Computed values

[DFT (PBE)] Al6Co7Ti4 in Im-3m, no. 229: magnetic moment = 0.14 Bohr magnetons per atom
[DFT (PBE)] ZrRu2Nb2N5 in Imm2: average DOS within approximately ±0.2 eV of the Fermi level = 0.515 states/eV per atom
[DFT (PBEsol)] Nb4HfC2N3 in R3m, no. 160, +0.8% biaxial strain in the (0001) plane: a-axis lattice constant = 3.158 Å, c lattice constant = 38.23 Å, theoretical density = 9.297 g/cm³, ⟨dNN⟩ = 2.206 Å, min. N–1NN distance = 2.181 Å, longest N–X distance (X = first-shell neighbor) = 2.268 Å
[PET-MAD-S 1.6 (machine-learned potential)] AuPt in P-6m2, no. 187: ΔHf = 0.06 eV atom⁻¹
[WC] PtNi3Si4 in Pm, no. 6: average DOS within approximately ±0.2 eV of the Fermi level = 0.306 states/eV per atom
[DFT (PBE)] SnGeSi10 in Cm, no. 8, -2.4% biaxial strain in the (010) plane: E(ε) − E(0) = 15.07 meV atom⁻¹, ⟨σ∥⟩ (tension positive) = -4.612 GPa
[DFT (PBE)] Ti2CaBaO6 in R3m, no. 160 (remark: without LO-TO splitting): ω_max(Γ) = 789 cm⁻¹
[AM05] Na2MoCl3Br3 in R3m (remark: doubtful: it includes the strain energy of another functional's geometry): ΔHf = -1.20 eV atom⁻¹
[GLLB-SC] Sn2ZnCdO6 in R3, no. 146, -1.5% uniaxial strain along [11-20]: calculated energy band gap = 3.17 eV
[DFT (r2SCAN)] ordered VSe1.5Te0.5, freestanding sheet: calculated energy band gap = 0.31 eV
[rVV10] CoPdSi4 in R-3m, no. 166, at 10 GPa: calculated energy band gap = 0.00 eV
[DFT (PBEsol)] Pb9Sn3Si4 in P3m1, no. 156: V/N = 33.7 Å³/atom